## amorphous In-Ga-O with In:Ga = 1:5, 12 In atoms, quenched sample no. 3, free of defects
DFT-r2SCAN results
remark: not checked against measurements; a learned potential made the glass
rms deviation of per-atom initial-state In 1s shifts from their mean: 0.34 eV
most negative In 1s core-level binding-energy shift from the average (initial-state approximation): -0.41 eV
largest positive deviation of the initial-state In 1s core-electron binding energy (CEBE) from its mean over the atoms: 0.55 eV

## a-InGaZnO (In:Ga:Zn = 1:4:1), 12 In atoms, quenched sample no. 3, free of defects
DFT-r2SCAN results
remark: not checked against measurements; a learned potential made the glass
rms deviation of per-atom initial-state In 1s shifts from their mean: 0.25 eV
most negative In 1s core-level binding-energy shift from the average (initial-state approximation): -0.44 eV
largest positive deviation of the initial-state In 1s core-electron binding energy (CEBE) from its mean over the atoms: 0.37 eV